{"formula": "CoTi₃", "sg": "Cmcm, #63", "case": "neutral O interstitial, 24-atom simulation cell", "xc": "HSEsol", "mean density of states in a window of roughly ±0.4 eV centred on E_F [states/eV per atom]": 0.702}
{"formula": "HgCs₂F₅", "sg": "P4/mmm, #123", "xc": "BEEF-vdW", "mean density of states in a window of roughly ±0.4 eV centred on E_F [states/eV per atom]": 0.441}